First-principles data

| Crystal | Space group | System | Functional | Remark | Result |
|---|---|---|---|---|---|
| AlB3N4 | - | 2D sheet | DFT-PBEsol | doubtful: the cell and its end members may not have kept one structure | energy of mixing from BN and AlN as such sheets 267.1 meV/atom |
| pyrochroite H2MnO2 | P-3m1, #164 | 2D sheet, 1 layer thick | DFT (LDA) | not the ground state | magnetic moment 1.00 μB per atom |
| triclinic TeSe5 | P1, #1 | Sb-for-Se substitution (SbSe) (site 3 of 5), substituted fraction x = 1/25 | DFT-PBEsol | doubtful: the cells may differ in a second way, such as a distortion that only some of them made, so their differences needn't come from the stated change | mean distance from the doped site to its 2 nearest neighbours 2.779 Å |
| delta-molybdenum mononitride | P6_3mc, #186 | neutral N interstitial (N_i), supercell size: 32 atoms, chemical potential limit: Mo-rich | DFT-PBEsol | - | formation energy 8.27 eV |
| KRbAu2 | Fm-3m | (110) surface, 5.8 Å film | hybrid DFT (HSE06) | - | computed smallest direct gap 1.382 eV |
| (0001) tellurium-I surface | - | film 8.0 angstroms in thickness | DFT (LDA) | - | surface energy 0.82 J/m² |
| MgZnO2 | Cm | (010) surface, 6.6 Å film | HSE06@PBE | - | ionization energy 7.20 eV |
| NbMoS3Se | P3m1 | Bi substituting for Se, 1 in 4 | PBE+D3(BJ) | - | lattice constant a 3.210 Å; lattice constant c 12.59 Å; mean distance from the doped site to its 3 nearest neighbours 3.041 Å; change in volume per atom 1.081 % |
| (10-10) wurtzite aluminum arsenide surface | - | film 13.8 angstroms in thickness | DFT (LDA) | - | surface energy 0.79 J/m² |
| tetragonal ordered Ba0.5Sr0.5TiO3 | P4mm, #99 | - | SevenNet-0 (machine-learned potential) | - | formation energy -3.16 eV per atom |
| rutile GeO2 | P42/mnm | (100) surface, 11.1 Å film | PBE+D3 | - | ionization energy 8.35 eV |
| monoclinic YSc4GaN6 | P2/m, #10 | - | DFT-PBEsol | - | lattice constant a 5.522 Å; lattice constant b 3.187 Å; lattice constant c 7.842 Å; β of the conventional cell 91.05 ° |